DFT results

According to r2SCAN with semicore states, an O atom (bonded to 2 In and 2 Zn at 2.00 to 2.15 Å) in amorphous InGaZnO_x (In/Ga/Zn molar ratio 5/1/6) (melt-quench model no. 4, without defects) (remark: such values missed their lab check; a learned potential made the glass) has a ¹⁷O quadrupole coupling C_Q (eQV_zz/h) of -2.20 MHz.
At the r2SCAN-D4//ωB97X-D3(BJ) level, gaseous HfCl(NMe2) (name: chloro(dimethylamido)hafnium) (remark: not checked against measurements; the spin-orbit correction may lower a closed shell slightly too much) shows a VIE of 6.73 eV, an adiabatic ionization energy of 6.34 eV, a vertical electron affinity EA_v of 0.51 eV and an adiabatic electron affinity (EA_a) of 0.60 eV.
At the RPBE on rev-vdW-DF2 geometries level, single Y atom on free-standing ML 1H-NbS2 with one empty S column (remark: the same calculation in r2SCAN+rVV10 missed its lab check; a lower state that displaces an atom of the sheet isn't counted) shows a maximum binding energy over all sites, relative to the free atom (positive = bound) of 5.88 eV and an energy at the most stable site relative to an adatom on the pristine sheet of 0.53 eV.
According to HSE06 on r2SCAN geometries, an O atom (bonded to 1 In and 2 Ga; 2.18 Å from the defect) at interstitial H (charge +1; as a hydroxyl; nearest metals Ga at 2.4 Å, Zn at 2.5 Å, Ga at 2.9 Å, In at 3.0 Å and In at 3.0 Å) in amorphous InGaZnO_x (In/Ga/Zn molar ratio 1/3/2) (remark: such values missed their lab check; a learned potential made the glass) has a ¹⁷O quadrupole coupling C_Q (eQV_zz/h) of 5.00 MHz.